Calculated properties

We ran PET-OMat-S+D3(BJ) (machine-learned potential) on Bi₂InSbSe₆ (Cm, No. 8) and found that its volume per atom is 27.1 Å^3/atom.
When orthorhombic CaZrO3 (Pnma) is calculated with DFT (PBE), the lattice parameter a is 5.803 Å, the b lattice parameter is 8.068 Å, the cell length c is 5.615 Å, the ρ is 4.530 g/cc, the average distance from each atom to its closest neighbor is 2.156 Å and the shortest interatomic distance is 2.107 Å. In experiments on it, a = 4.02 Å (perovskite, pseudocubic cell, on the paper's own axes) and the density is 4.621 g/cm³ (perovskite type, X-ray cell volume).
When a neutral Ag vacancy (site 1 of 3) in Au₃Ag₃In₂ (P2, No. 3) (simulation box of 32 atoms) is calculated with DFT (PBEsol), the density of states within about 0.4 eV of the Fermi energy is 0.289 states/eV per atom.
We ran DFT (PBEsol) on the (010) surface of NiCu3 (C2/m) (5.0 Å film) and found that its surface formation energy is 2.12 J m⁻².
When In incorporated on the W sublattice in NbWS₄ (P3̄m1, No. 164) (doped with 25% indium) is calculated with PBE+D3(BJ), the lattice parameter a is 3.260 Å, the cell length c is 24.14 Å, the mean dopant–neighbour distance over the 6 closest atoms is 2.580 Å and the change in average atomic volume is 2.829 %.
When a sheet of ZrSnSe4 (P2/m) (1 layer) is calculated with DFT-LDA, the ΔE_f is -0.77 eV per atom.
When the (0 1 0) face of Ge₂NPO (Cc, No. 9) (slab thickness = 12.4 Å) is calculated with DFT (PBEsol), the average distance from each atom to its closest neighbor is 1.899 Å, the separation of the film's two opposite outermost atomic planes is 11.21 Å and the shortest interatomic distance is 1.755 Å.
We ran DFT (PBE) on Ta incorporated on the Mo sublattice in WMoCuAl₅ (P4/mmm, No. 123) (1 of 4 replaced) and found that its density of states within about 0.4 eV of the Fermi energy is 0.196 states/eV per atom.
When YInAl10N12 (P-1) is calculated with LAK, the average electron effective mass is 0.60 m₀.
When In incorporated on the Sn sublattice in SnSi₂O₆ (C2, No. 5) (1 of 4 replaced) is calculated with DFT (PBEsol), the lattice parameter a is 9.289 Å, the b lattice parameter is 4.868 Å, the cell length c is 5.694 Å, the mean dopant–neighbour distance over the 4 closest atoms is 2.024 Å and the change in average atomic volume is 1.304 %.
When a 2D form of gallium(II) telluride (R3m, No. 160) (1 ML) is calculated with DFT-LDA, the cleaving energy is 0.16 J m⁻².
We ran DFT-LDA on silicon and found that its maximum phonon frequency at Γ (simulation cell) is 520.0 cm⁻¹.
We ran DFT (PBE) on C incorporated on the B sublattice in dicobalt boride (I4/mcm, No. 140) (1 of 8 replaced) and found that its substitutional energy is 1.94 eV.
We ran PBE+D3 on MgHgZn₃S₅ (R3m, No. 160) and found that its calculated E_g is 1.21 eV.
We ran MACE-MPA-0 (machine-learned potential) on Y₄SO₅ (P2₁2₁2, No. 18) and found that its maximum phonon frequency at Γ (simulation cell) is 554.2 cm⁻¹.
We ran DFT (PBEsol) on a neutral Li interstitial in GeSi9 (Cm) (30-atom cell, Si-rich) and found that its energy of formation is 0.10 eV.
When a neutral O interstitial in indium(III) antimonide (32-atom host supercell, Sb-rich regime) is calculated with DFT (PBE) (remark: doubtful: it includes the strain energy of another functional's geometry), the energy of formation is -0.32 eV.
When Pd incorporated on the Cu sublattice in Cu₂InAlO₄ (C2/m, No. 12) (doped with 25% palladium) is calculated with DFT (PBE), the total spin moment per cell is 0.954 Bohr magnetons and the maximum site-projected spin moment is 0.395 Bohr magnetons.
When a 2D form of YMoSe₃ (P3m1, No. 156) (1 ML) is calculated with DFT-LDA, the cleaving energy is 0.33 J m⁻².
We ran r2SCAN+D3(BJ) on BaCdSbF (P4/nmm) and found that its calculated E_g is 0.57 eV.
When Y4SbAsS3 (P-6m2) is calculated with DFT (PBEsol) (remark: doubtful: differences from other cells or methods may come from unequal k-meshes, smearings or other settings), the VRH shear modulus G is 33.10 GPa, the VRH-averaged elastic modulus E is 85.24 GPa, the elastic constant C11 is 112.0 GPa, the elastic constant C12 is 57.22 GPa, the elastic constant C13 is 39.28 GPa and the elastic constant C33 is 108.4 GPa.
We ran HSE06@PBE on a 2D form of 1T-tin(IV) selenide (P3̄m1, No. 164) (1 ML) and found that its valence band maximum below the vacuum level is 6.42 eV.
When InGaAlBSb₄ (Cm, No. 8) is calculated with PET-MAD-S 1.6 (machine-learned potential), the compression modulus is 54 GPa.
When the (11-20) surface of InGaS3 (R3c) (6.4 Å film) is calculated with DFT (PBE) (remark: doubtful: it includes the strain energy of another functional's geometry), the surface formation energy is 0.27 J m⁻².
When B incorporated on the C sublattice in NaCl-type hafnium monocarbide (1 of 16 replaced) is calculated with DFT-LDA, the substitutional energy is 1.26 eV.
We ran optB88-vdW on a 2D form of WSSe (Cm, No. 8) (3 layers thick) (remark: doubtful) and found that its electron affinity (EA) is 4.09 eV.
When a neutral Sn-on-Cd antisite in CdB4Sn (Pmmm) (24-atom cell, from the pure elements) is calculated with r2SCAN+D3(BJ) (remark: doubtful: it includes the strain energy of another functional's geometry), the energy of formation is 0.45 eV.
We ran PET-OMat-S+D3(BJ) (machine-learned potential) on Ba3Zn2As4 (C2/m) and found that its ΔE_f is -0.84 eV per atom.
When the (112̄0) face of ZrTi₂ (P6̄m2, No. 187) (slab thickness = 4.7 Å) is calculated with DFT-LDA, the vacuum work function is 3.74 eV.
We ran DFT (PBEsol) on As incorporated on the Te sublattice (3-fold site) in SnGe₂SeTe₂ (P3m1, No. 156) (1 of 8 replaced) (remark: doubtful: it includes the strain energy of another functional's geometry) and found that its substitutional energy is 0.47 eV.
We ran DFT-LDA on WMoSTe₃ (C2/m, No. 12) and found that its volume per atom is 22.3 Å^3/atom.
When the (112̄0) face of platinum ditelluride (P3̄m1, No. 164) (slab thickness = 4.1 Å) is calculated with MACE-MPA-0 (machine-learned potential), the surface formation energy is 0.46 J m⁻².